Computed values

crystal	space group	case	theory	remark	result	lab value
ErBiCl6	Amm2, No. 38	-	HSE06	4f levels left out	computed minimum direct band gap 4.26 eV; computed band gap with SOC 3.34 eV	-
michenerite (BiPdTe)	-	-	r2SCAN	-	calculated density 9.68 g/cm3; E_compound − E_competing phases -31 meV/atom; cohesive energy (E_coh) 3.23 eV/atom; density of states at the Fermi level 0.47 per eV per atom	density 10 g/cm³ (michenerite)
BaInSn	P63/mmc	-	r2SCAN	-	shear modulus 22 GPa; Young's modulus 54 GPa	-
SrP2	P21/c	-	AMSET without the carriers' screening of phonons (r2SCAN's bands fitted to HSE06's, with spin-orbit coupling)	-	ratio of POP to total scattering rate for electrons in the pristine crystal at T = 600 K 98 %; best-to-worst-axis S²σ ratio at 600 K from AMSET, at the electron concentration that maximizes the best-axis S²σ 1.9; peak n-type thermoelectric power factor S²σ at 600 K along the most favorable axis, from AMSET 6.0 μW/(cm K²); AMSET n-type conductivity at 600 K for n = 10¹⁹ cm⁻³ 24 S/cm; electron mobility at n = 10¹⁹ cm⁻³ and 600 K (AMSET) 15 cm2/V·s	-
ordered NiGe0.75Si0.25	P21/m, No. 11	(103) surface, non-spin-polarized	r2SCAN	-	surface energy γ 1.7 J/m^2	-
rubidium indium molybdate	P-3m1, No. 164	-	r2SCAN	-	shear modulus 18 GPa; Young's modulus 45 GPa	-
cotunnite-type barium bromide chloride	-	-	r2SCAN+rVV10	-	E_f -2.7 eV/atom	-
rhombohedral LaAlO3	R-3c	-	DD-r2SCANH with spin-orbit coupling	-	DD-r2SCANH minimum direct gap minus fundamental gap 0.02 eV	-
TaRhGa	P63/mmc, No. 194	-	r2SCAN+rVV10	-	magnetic moment per atom 0.0 Bohr magnetons per atom	-
Mg2IrSn	P63/mmc	(10-12) surface	r2SCAN	-	work function 3.9 eV	-
SrAs2S4	P1, No. 1	-	at 0 K, r2SCAN+rVV10	-	max. clamped EO coefficient r_ij 33.16 pm/V; largest n³r at constant strain 585.0 pm/V; n³r^S/ε in the optimum orientation (ε ∥ applied field) 29.96 pm/V	-
ordered Mg0.75Zn0.25O	Cm, No. 8	(11-1) surface	r2SCAN	-	surface energy γ 1.4 J/m^2	-
Ba3Sn2	P43212, No. 96	-	DD-r2SCANH with spin-orbit coupling	-	computed E_g 0.8 eV	-
GdAlO3 perovskite	Pnma	-	r2SCAN	-	calculated density 7.44 g/cm3; E_compound − E_competing phases -19 meV/atom; cohesive energy (E_coh) 6.81 eV/atom	density 7.44 g/cm³ (perovskite)
CdSiAsP	I212121, No. 24	-	HSE06 with spin-orbit coupling	-	ΔE_g (smallest vertical gap minus band gap, HSE06 with SOC) 0.00 eV; decrease in the HSE06 bandgap on including SOC 0.03 eV	-
Ti10Ga3Sb3	P-62m	-	r2SCAN	-	shear modulus 63 GPa; Young's modulus 162 GPa	-
AgIn5Te8	P-42m, No. 111	-	AMSET (on r2SCAN's bands)	-	electron mobility (μ_e) in the PD 581.1 cm2/V·s; μ_p in the photodiode 78.1 cm2/V·s	-
CuIn5Te8	C2, No. 5	-	Boltzmann equation in r2SCAN+rVV10	-	wave-like tunneling fraction of the lattice thermal conductivity at 300 K from r2SCAN with van der Waals corrections 2.49 %; anisotropy factor κ_lat(max)/κ_lat(min) at T = 300 K from the BTE with the r2SCAN meta-GGA 1.04; smallest principal value of the lattice thermal conductivity tensor at 300 K from the Boltzmann transport equation with r²SCAN 2.76 W m-1 K-1; mean fractional phonon linewidth ⟨Γ/ω⟩ at T = 300 K from vdW-corrected r²SCAN 1.4 %; isotropic average of the lattice thermal conductivity tensor at 300 K (Boltzmann transport, r2SCAN meta-GGA) 2.82 W m-1 K-1	-
zinc-blende AlP	F-43m	-	PBEsol, with HSE06's band energies	-	acoustic scattering fraction of the p-type resistivity ρ_ac/ρ (nearest 5%) 35 %; momentum relaxation time τ_m for holes 41 fs; μ_h (best axis, full matrix elements) 100 cm2/V·s; absolute value of the Seebeck coefficient S at p = 10¹⁸ cm⁻³ (p-type, same model) 510 μV/K; hole DOS effective mass from the HSE06 band structure 1.57 mₑ; hole weighted mobility μ_w (mobility × DOS mass^(3/2)) 210 cm2/V·s	-
Cu3MgV4O14	P1, No. 1	-	Boltzmann equation in r2SCAN+U	without scattering by spins	lattice thermal conductivity anisotropy κ_max/κ_min at 300 K (r2SCAN+U, BTE) 1.83; lowest directional κ_L at 300 K (r²SCAN+U) 1.02 W m-1 K-1; orientation-averaged phonon thermal conductivity at T = 300 K from r²SCAN+U Boltzmann transport calculations 1.55 W m-1 K-1	-
ZrPd8In7	Pm-3m, No. 221	-	Meep, on r2SCAN	-	extinction ratio of the wire grid at 248 nm 25.9 dB; wire-grid polarizer transmittance at 248 nm 44 %	-
Mg2Ga2Se4S	P-3m1, No. 164	-	rev-vdW-DF2	-	E_f -0.9 eV/atom	-
ScPd2In2	P-3m1	-	r2SCAN	-	B_0 107 GPa	-
Mg2CdO3	Immm, No. 71	-	r2SCAN0	-	E_f -2.3 eV/atom	-